Simulation summary

Calculations on CsRb2CuCl5 (space group I422, no. 97) with r2SCAN+U+rVV10 yield an atomic volume of 30.5 A^3/atom.
Calculations on Ba6Sr2RhPd (space group Fm-3m) with DFT-r2SCAN yield an atomic volume of 50.5 A^3/atom.